Relaxed structures from a DFT study of In on Sn's site next to a vacancy of O in SnO (P4/nmm)

They can include metastable forms, forms that only their symmetry keeps from distorting, and reference structures, such as a clean host or a free molecule. Many lattices were held, and may come from another functional. Learned potentials proposed many of the starting structures, and made any amorphous part.

A supercell with the defect (1 In, 59 O and 59 Sn atoms, charge -1), relaxed in r2SCAN:
119
Lattice="-3.8079 -7.6159 9.8774 7.6159 3.8079 9.8774 -7.6159 11.4238 0" pbc="T T T"
Sn -6.658 8.669 1.144
Sn -2.877 4.787 1.163
Sn -0.966 -0.951 3.787
Sn -0.946 2.839 3.769
Sn -4.767 2.861 3.784
Sn -4.773 6.675 3.769
Sn -0.945 6.657 3.772
Sn -4.743 10.475 3.798
O -0.952 -2.852 4.945
O -2.87 -0.955 4.938
O 0.953 -0.948 4.935
O -0.959 0.947 4.94
O -4.765 0.96 4.945
O 0.949 2.841 4.935
O -2.854 2.855 4.935
O -4.763 4.764 4.932
O -0.943 4.755 4.924
O -6.664 6.672 4.936
O -2.854 6.664 4.92
O -4.755 8.572 4.94
O -0.94 8.551 4.937
O -2.837 10.464 4.941
O -4.744 12.37 4.967
Sn -2.869 -2.859 6.091
Sn 0.95 0.944 6.099
Sn -2.866 0.954 6.096
Sn 0.958 4.749 6.082
Sn -6.676 4.762 6.103
Sn -2.855 4.761 6.079
Sn -6.662 8.567 6.095
Sn -2.843 8.557 6.09
Sn -2.82 12.378 6.099
In -8.549 2.856 8.533
Sn -4.759 -0.961 8.729
Sn -0.946 -0.983 8.727
Sn -4.744 2.847 8.725
Sn -0.953 2.852 8.719
Sn 2.89 2.855 8.712
Sn -8.587 6.617 8.74
Sn -4.758 6.651 8.709
Sn -0.942 6.676 8.731
Sn 2.852 6.689 8.727
Sn -4.762 10.458 8.721
Sn -0.944 10.463 8.729
Sn -0.819 14.289 8.792
O -2.875 -4.761 9.88
O -0.936 -2.887 9.884
O -4.772 -2.845 9.911
O -2.832 -0.988 9.882
O 0.954 -0.963 9.889
O -6.667 -0.937 9.864
O -8.581 0.949 9.908
O -4.723 0.919 9.868
O -0.949 0.941 9.86
O 2.856 0.95 9.863
O -2.845 2.849 9.896
O -6.579 2.851 9.875
O 0.954 2.854 9.858
O 4.782 2.856 9.876
O -8.58 4.769 9.916
O -4.723 4.774 9.854
O -0.948 4.763 9.87
O 2.857 4.754 9.86
O 6.619 4.821 9.879
O -6.651 6.635 9.859
O -2.842 6.676 9.872
O 0.96 6.671 9.893
O 4.726 6.694 9.894
O -4.769 8.55 9.871
O -0.948 8.568 9.899
O 2.841 8.596 9.879
O -2.878 10.448 9.874
O 0.936 10.486 9.896
O -0.989 12.328 9.878
Sn -2.862 -6.759 11.019
Sn -2.849 -2.888 11.042
Sn 0.955 -2.892 11.028
Sn -2.846 0.929 11.029
Sn -6.677 0.986 11.014
Sn 0.953 0.951 11.018
Sn 4.755 0.954 11.024
Sn -6.669 4.72 11.011
Sn -2.854 4.765 11.026
Sn 0.96 4.754 11.021
Sn 4.747 4.76 11.028
Sn -2.864 8.565 11.034
Sn 0.953 8.599 11.047
Sn -4.756 6.665 13.645
Sn -0.949 10.492 13.65
Sn -0.949 -4.785 13.657
Sn -0.941 -0.966 13.659
Sn 2.837 -0.943 13.655
Sn -4.748 2.846 13.651
Sn -0.955 2.865 13.664
Sn 2.837 2.867 13.666
Sn -0.962 6.674 13.674
O -0.943 -2.884 14.81
O 2.84 -2.848 14.791
O -2.838 -0.967 14.808
O 0.942 -0.956 14.833
O 4.749 -0.931 14.787
O -0.949 0.951 14.797
O 2.833 0.957 14.82
O -2.852 2.846 14.816
O 0.939 2.868 14.824
O -4.757 4.755 14.783
O -0.964 4.767 14.829
O -6.652 6.652 14.809
O -2.865 6.676 14.828
O 0.945 6.67 14.82
O -0.956 8.587 14.816
Sn 0.968 -2.876 15.976
Sn -2.844 0.945 15.966
Sn 0.939 0.957 15.977
Sn -2.863 4.765 15.985
Sn 0.932 4.778 15.994
Sn -2.865 8.584 15.973
Sn 2.847 -0.927 18.613
Sn -0.979 2.9 18.618
